N on O's site in amorphous In-Ga-Zn oxide (In:Ga:Zn = 4:2:3), at an O site originally bonded to Ga at 1.82 Å, Zn at 1.97 Å, Zn at 2.02 Å, In at 2.26 Å by HSE06 (relaxed in HSE06) (remark: a learned potential made the glass; not checked against measurements, and a related check on crystals missed; the RPA puts such levels lower in energy; one site in one model) → (+/-) transition level below the conduction band 0.94 eV
interstitial oxygen in amorphous indium gallium oxide (In:Ga = 3:1), where at net charge 0 the defect is a peroxide dumbbell, its two O ends bound to In at 2.09/2.23 Å and 2.20/2.22 Å respectively by HSE06 (remark: a learned potential made the glass; not checked against measurements, and a related check on crystals missed; a single hole may be bound too weakly; one site in one model) → (0/-) acceptor level below the conduction band 0.08 eV, (-/2-) double acceptor level below the conduction band 0.90 eV, (0/-) acceptor level above the valence band 2.13 eV, (-/2-) double acceptor level above the valence band 1.31 eV
interstitial O in amorphous In-Ga-Zn oxide (In:Ga:Zn = 3:1:1), at a site where it rests at charge 0 as a peroxide ion, with O bonded to Zn at 1.96 Å, In at 2.22 Å, In at 2.26 Å, and O bonded to Ga at 2.03 Å, Zn at 2.05 Å, In at 2.59 Å by HSE06 (relaxed in HSE06) (remark: a learned potential made the glass; not checked against measurements, and a related check on crystals missed; the RPA puts such levels lower in energy; one site in one model) → (0/2-) transition level below the conduction band 0.88 eV
interstitial O2 molecule in amorphous In-Ga-Zn oxide (In:Ga:Zn = 5:1:3), at a site beside a void where it rests at charge 0 as a triplet O2 molecule, with O bonded to Zn at 2.40 Å, In at 2.62 Å, and O bonded to no metal by HSE06 (remark: a learned potential made the glass; not checked against measurements, and a related check on crystals missed; one site in one model) → (0/2-) transition level below the conduction band 0.45 eV, (0/-) acceptor level below the conduction band 0.49 eV, (-/2-) double acceptor level below the conduction band 0.41 eV
single N-for-O substitution in an amorphous InGaZnO4 model obtained by cooling at 3 K ps⁻¹, O site with Zn–O = 1.97 Å and In–O = 2.10, 2.27, 2.45 Å before defect formation by DD-PBE0 (remark: a learned potential made the glass; not checked against measurements, and a related check on crystals missed; one site in one model) → (+/-) transition level below the conduction band 1.23 eV, (+/-) transition level above the valence band 2.27 eV
ruthenium adatom on free-standing monolayer hexagonal BN by r2SCAN+rVV10 (remark: the conduction band edge is a weakly bound state; such values missed their lab check) → (+/0) donor level below the conduction band 4.55 eV, (0/-) acceptor level below the conduction band 1.10 eV
Cl_O in amorphous In-Ga-Zn-O (In:Ga:Zn = 1:3:2), on a host O site, original nearest neighbours Ga (1.84 Å), Ga (1.85 Å) and Zn (1.99 Å) by HSE06 (relaxed in HSE06) (remark: a learned potential made the glass; not checked against measurements; one site in one model; includes a lasting rearrangement of the glass) → (+/-) transition level below the conduction band -0.10 eV
F on O's site in amorphous In-Ga-Zn oxide (In:Ga:Zn = 1:2:1), at an O site originally bonded to Ga at 1.83 Å, Zn at 1.91 Å, Ga at 1.97 Å by HISS (remark: a learned potential made the glass; not checked against measurements; one site in one model; may include the glass's own relaxation; the ion has left its site, so it's more like an interstitial near a neutral vacancy) → (+/-) transition level below the conduction band -0.18 eV
F_O in amorphous In-Ga-Zn-O (In:Ga:Zn = 2:3:1), at an O site originally bonded to Ga at 1.86 Å, In at 2.05 Å, Ga at 2.23 Å by r²SCAN (remark: a learned potential made the glass; not checked against measurements; one site in one model; may include the glass's own relaxation) → (+/-) transition level below the conduction band -0.36 eV
an O vacancy in amorphous In-Ga-Zn oxide (In:Ga:Zn = 4:1:1), mean over sites by HISS (remark: a learned potential made the glass; not checked against measurements; leaves out sites that trap nothing, so probably too deep for the whole film; some of its traps are shallow in r2SCAN, and may ionise in a larger cell) → (2+/0) transition level below the conduction band -0.11 eV, (+2/0) charge transition level below the conduction band minimum, after any downhill hop in each charge state -0.35 eV, trap depth of ε(+2/0) below the CBM, no hop between the two charge states 0.07 eV
N_O in amorphous In-Ga-Zn-O (In:Ga:Zn = 5:1:6), O site originally coordinated by three In atoms at 2.14, 2.20 and 2.21 Å by DD-PBE0 (remark: a learned potential made the glass; not checked against measurements, and a related check on crystals missed; one site in one model) → (+/-) transition level below the conduction band 0.53 eV, (+/-) transition level above the valence band 2.39 eV
interstitial H in amorphous In-Zn oxide (In:Zn = 1:5), mean over samples by HSE06 (remark: a learned potential made the glass; not checked against measurements; the RPA puts such levels lower in energy; some of its traps are shallow in r2SCAN, and may ionise in a larger cell) → trap depth below EC of the (+1/-1) level, with the energetically preferred site taken for each charge -0.78 eV
N_O in amorphous In-Ga-Zn-O (In:Ga:Zn = 3:2:1), at an O site originally bonded to Ga at 1.88 Å, Zn at 2.15 Å, In at 2.17 Å, Ga at 2.25 Å by HSE06 (relaxed in HSE06) (remark: a learned potential made the glass; not checked against measurements, and a related check on crystals missed; the RPA puts such levels lower in energy; one site in one model) → (+/-) transition level below the conduction band 1.22 eV
interstitial O in amorphous In-Ga-Zn oxide (In:Ga:Zn = 10:1:1), at a site where it rests at charge 0 as a peroxide ion, with O bonded to In at 2.23 Å, In at 2.25 Å, and O bonded to Zn at 1.97 Å, In at 2.26 Å, In at 2.41 Å by HSE06 (remark: a learned potential made the glass; not checked against measurements, and a related check on crystals missed; a single hole may be bound too weakly; one site in one model) → (0/-) acceptor level below the conduction band 0.15 eV, (-/2-) double acceptor level below the conduction band 0.61 eV, (0/-) acceptor level above the valence band 1.93 eV, (-/2-) double acceptor level above the valence band 1.46 eV
interstitial H in amorphous Ga-Zn oxide (Ga:Zn = 2:1), mean over sites by r²SCAN (remark: a learned potential made the glass; not checked against measurements; the RPA puts such levels lower in energy) → (+/-) transition level below the conduction band -0.40 eV, (+1/-1) charge transition level below the conduction band minimum, after any downhill hop in each charge state -0.41 eV, thermodynamic transition level (+1/-1) below EC (only the hydride considered at q = -1) -0.50 eV
N-doped amorphous Ga-Zn-O (one N_O, Ga:Zn = 1:5), O site with Ga–O = 1.87 Å and Zn–O = 2.02, 2.03, 2.12 Å before defect formation by HSE06 (relaxed in HSE06) (remark: a learned potential made the glass; not checked against measurements, and a related check on crystals missed; one site in one model) → (+/0) donor level below the conduction band 1.34 eV, (0/-) acceptor level below the conduction band 1.06 eV, (+/-) transition level above the valence band 1.34 eV, (+/0) donor level above the valence band 1.20 eV, (0/-) acceptor level above the valence band 1.48 eV
Cl-doped amorphous In-Ga-O (one Cl_O, In:Ga = 2:1), oxygen position formerly bound to one gallium (1.85 Å) and two indium atoms (2.07, 2.11 Å) by r²SCAN (remark: a learned potential made the glass; not checked against measurements; one site in one model; may include the glass's own relaxation; in a larger cell the conduction band may take its electrons) → (+/-) transition level below the conduction band -1.83 eV
oxygen vacancy (V_O) in amorphous indium gallium zinc oxide with In:Ga:Zn = 2:1:2, averaged over sites by HSE06 (relaxed in HSE06) (remark: a learned potential made the glass; not checked against measurements; the RPA puts such levels lower in energy; leaves out sites that trap nothing, so probably too deep for the whole film; some of its traps are shallow in r2SCAN, and may ionise in a larger cell) → (2+/0) transition level below the conduction band -0.28 eV, (+2/0) charge transition level below the conduction band minimum, after any downhill hop in each charge state -0.41 eV, trap depth of ε(+2/0) below the CBM, no hop between the two charge states 0.04 eV
N on O's site in amorphous Ga-Zn oxide (Ga:Zn = 5:1), at an O site originally bonded to Ga at 1.83 Å, Ga at 1.86 Å, Ga at 1.93 Å by r²SCAN (remark: a learned potential made the glass; not checked against measurements, and a related check on crystals missed; the RPA puts such levels lower in energy; one site in one model; includes a lasting rearrangement of the glass) → (+/-) transition level below the conduction band 1.24 eV
an interstitial O2 molecule in amorphous In2O3, at a site beside a void where it rests at charge 0 as a triplet O2 molecule, with O bonded to no metal, and O bonded to In at 2.62 Å by DD-PBE0 (remark: a learned potential made the glass; not checked against measurements, and a related check on crystals missed; one site in one model) → (0/2-) transition level below the conduction band 0.54 eV, (0/-) acceptor level below the conduction band 0.28 eV, (-/2-) double acceptor level below the conduction band 0.80 eV
interstitial H in amorphous In-Ga-Zn oxide (In:Ga:Zn = 1:3:6), 154-atom sample no. 4 by HISS (remark: a learned potential made the glass; not checked against measurements) → Ec − E(+1/-1) between the ground-state sites of the two charge states (q = -1: hydride only) 0.21 eV, trap depth below EC of the (+1/-1) level, with the energetically preferred site taken for each charge 0.47 eV
N on O's site in amorphous Ga2O3, at an O site originally bonded to Ga at 1.82 Å, Ga at 1.87 Å, Ga at 2.16 Å by HSE06 (relaxed in HSE06) (remark: a learned potential made the glass; not checked against measurements, and a related check on crystals missed; one site in one model) → (+/0) donor level below the conduction band 1.54 eV, (0/-) acceptor level below the conduction band 1.82 eV, (+/-) transition level above the valence band 1.83 eV, (+/0) donor level above the valence band 1.97 eV, (0/-) acceptor level above the valence band 1.69 eV
Cl-doped amorphous In-Zn-O (one Cl_O, In:Zn = 5:1), O site originally coordinated by three In atoms at 2.10, 2.11 and 2.15 Å by HISS (remark: a learned potential made the glass; not checked against measurements; one site in one model; may include the glass's own relaxation; includes a lasting rearrangement of the glass) → (+/-) transition level below the conduction band -1.40 eV
N on O's site in amorphous In-Ga-Zn oxide (In:Ga:Zn = 1:4:1), at an O site originally bonded to Zn at 1.96 Å, Zn at 1.98 Å, Ga at 2.02 Å, In at 2.17 Å by r²SCAN (remark: a learned potential made the glass; not checked against measurements, and a related check on crystals missed; a single hole may be bound too weakly; one site in one model; includes a lasting rearrangement of the glass) → (+/0) donor level below the conduction band 0.57 eV, (+/0) donor level above the valence band 1.21 eV
interstitial oxygen in amorphous gallium zinc oxide (Ga:Zn = 1:2), site relaxing to a peroxide at q = 0, d(O–Ga) = 1.89 Å and d(O–Zn) = 2.03 Å on the first O, d(O–Zn) = 2.05, 2.23, 2.24 Å on the second by DD-PBE0 (remark: a learned potential made the glass; not checked against measurements, and a related check on crystals missed; a single hole may be bound too weakly; one site in one model) → (0/-) acceptor level below the conduction band 1.76 eV, (-/2-) double acceptor level below the conduction band 2.02 eV, (0/-) acceptor level above the valence band 2.22 eV, (-/2-) double acceptor level above the valence band 1.96 eV
interstitial oxygen in amorphous indium gallium oxide (In:Ga = 1:1), site relaxing to a peroxide at q = 0, first O: d(O–Ga) = 1.93, 1.94 Å, second O: d(O–Ga) = 1.98 Å, d(O–In) = 2.15 Å by HISS (remark: a learned potential made the glass; not checked against measurements, and a related check on crystals missed; one site in one model; includes a lasting rearrangement of the glass) → (0/2-) transition level below the conduction band 1.75 eV, (0/2-) transition level above the valence band 2.04 eV
N-doped amorphous In-Zn-O (one N_O, In:Zn = 1:3), at an O site with original bond lengths of 1.96, 1.96 and 1.99 Å (Zn–O) and 2.18 Å (In–O) by HSE06 (relaxed in HSE06) (remark: a learned potential made the glass; not checked against measurements, and a related check on crystals missed; one site in one model; may include the glass's own relaxation) → (+/0) donor level below the conduction band 0.79 eV, (0/-) acceptor level below the conduction band 0.53 eV, (+/-) transition level above the valence band 1.33 eV, (+/0) donor level above the valence band 1.20 eV, (0/-) acceptor level above the valence band 1.46 eV
interstitial oxygen in amorphous indium gallium oxide (In:Ga = 1:5), where at net charge 0 the defect is a peroxide dumbbell, its two O ends bound to Ga at 1.97/2.01 Å and 1.92/2.02 Å respectively by DD-PBE0 (remark: a learned potential made the glass; not checked against measurements, and a related check on crystals missed; one site in one model) → (0/2-) transition level below the conduction band 1.80 eV, (0/2-) transition level above the valence band 2.42 eV
F_O in amorphous In-Ga-Zn-O (In:Ga:Zn = 1:1:4), O site originally coordinated by Ga (1.84 Å), Zn (1.92 Å) and In (2.17 Å) by HSE06 (relaxed in HSE06) (remark: a learned potential made the glass; not checked against measurements; one site in one model) → (+/-) transition level below the conduction band -0.59 eV
N on O's site in amorphous In-Zn oxide (In:Zn = 2:1), at an O site originally bonded to In at 2.04 Å, In at 2.05 Å, In at 2.11 Å by HSE06 (remark: a learned potential made the glass; not checked against measurements, and a related check on crystals missed; a single hole may be bound too weakly; one site in one model) → (0/-) acceptor level below the conduction band 0.47 eV, (0/-) acceptor level above the valence band 1.42 eV
interstitial oxygen in amorphous indium zinc oxide (In:Zn = 1:2), at a site where it rests at charge 0 as a peroxide ion, with O bonded to Zn at 2.00 Å, Zn at 2.07 Å, In at 2.24 Å, and O bonded to In at 2.19 Å, In at 2.51 Å by r²SCAN (remark: a learned potential made the glass; not checked against measurements, and a related check on crystals missed; the RPA puts such levels lower in energy; one site in one model) → (0/2-) transition level below the conduction band 0.57 eV